When an N dangling bond (backed by two Si) near the interface of Si₃N₄ on the polar faces of Al₀.₂₅Ga₀.₇₅N (3.3 Å into the amorphous Si3N4 from interface 2, the N face, (000-1), of Al0.25Ga0.75N against Si3N4, total charge 0, reaction: N• + H2 → N-H + H) is calculated with r²SCAN (remark: one path at one site in one model; not checked against measurements), the reaction energy from separated reactants to separated products is 0.41 eV. When a threefold-coordinated Si atom (two Si neighbors, one O neighbor, one dangling bond) near the substrate interface in Si(001)/SiO₂/HfO₂ model 2 (0.5 Å into the Si from interface 1, the upper (001) face of Si against SiO2, total charge 0, reaction: Si• + HF → Si-F + H) is calculated with r2SCAN+rVV10 (remark: one path at one site in one model; not checked against measurements), the reaction energy from separated reactants to separated products is -0.40 eV. We ran HISS on a Si dangling bond (backed by three Si, a centre of the Pb family) near the interface of Si(001)/SiO₂ interface, model 2 (1.1 Å into the Si from interface 1, total charge 0, reaction: Si• + H2 → Si-H + H) (remark: one path at one site in one model; the same calculation in HSE06 missed its lab check) and found that its reaction energy from separated reactants to separated products is 1.11 eV. When a Si dangling bond backed by C_2O in the interface region of SiO₂ on the 3C-SiC(001) substrate (0.8 Å into the 3C-SiC from interface 1, total charge 0, reaction: Si• + H2 → Si-H + H) is calculated with RPBE (remark: one path at one site in one model; the same calculation in HSE06 missed its lab check), the reaction energy from separated reactants to separated products is 1.46 eV. When a dangling bond on a Ga atom back-bonded to two Sb and one O, near the interface between Al₂O₃ and GaSb(001) terminated by Ga (0.2 Å into the GaSb from interface 1, the upper cation-terminated (001) face of GaSb against Al2O3, total charge 0, reaction: Ga• + HF → Ga-F + H) is calculated with HISS (remark: one path at one site in one model; an end point may not be fully relaxed; not checked against measurements), the reaction energy from separated reactants to separated products is 0.56 eV.